crystal  method  result
fcc Pd (111)/orthorhombic Pd3B (010)  r2SCAN+rVV10  work of separation 2.98 J/m^2; minimum distance across the interface d_min 2.61 angstrom; contact potential across the interface 0.932 eV
cubic GaN (100)/tetragonal HgCdTe2 (001) [zincblende (100)]  r2SCAN+rVV10  work of separation 1.81 J/m^2; minimum distance across the interface d_min 2.10 angstrom; interfacial dipole energy 2.44 eV
orthorhombic PdGe (101)/TiSi2 (010) [Fddd]  r2SCAN+rVV10  work of separation 2.58 J/m^2; minimum distance across the interface d_min 2.34 angstrom; contact potential across the interface 0.544 eV
W(110) on V2C(110) (ζ-Fe2N structure)  r2SCAN+rVV10  work of separation 4.76 J/m^2; work of adhesion (lesser of the work of separation and twice the metal surface energy) 4.76 J/m^2; Young's contact angle 77.5 deg; metal–substrate distance 1.88 angstrom